TiGeO4 (#12) by WC (remark: doubtful: it includes the strain energy of another functional's geometry) → formation enthalpy -2.38 eV/atom
CdZnSSe (Pm) by r2SCAN+D3(BJ) → one-third of the trace of the high-frequency dielectric tensor 5.914, long-wavelength index of refraction (isotropic average) 2.432
RuSi2Al6 (#189) by GGA-PBEsol → near-Fermi-level density of states (DOS, window half-width ≈ 0.2 eV) 0.298 states/eV per atom, Hill shear modulus 59.03 GPa, Young's modulus (Voigt–Reuss–Hill average) 149.6 GPa, stiffness matrix element C11 206.4 GPa, stiffness matrix element C12 70.54 GPa, stiffness matrix element C13 66.12 GPa
ZrTa2Ru (#99) by optPBE-vdW → near-Fermi-level density of states (DOS, window half-width ≈ 0.2 eV) 0.752 states/eV per atom, mean magnitude of the group velocity on the Fermi surface 4.925 10⁵ m/s